We ran DFT-r2SCAN on Y₆In₂Ga in P6̄2m and found that its resistivity–mean free path product along the worst axis is 119 ×10⁻¹⁶ Ω m² and its spin polarization P of the electric current is 31 %.
We ran DFT-r2SCAN on MnPt₄Zn₅ in Pmma and found that its mean Bader charge on manganese atoms is 0.58 e, its mean Bader charge on platinum atoms is -0.75 e and its mean Bader charge on zinc atoms is 0.49 e.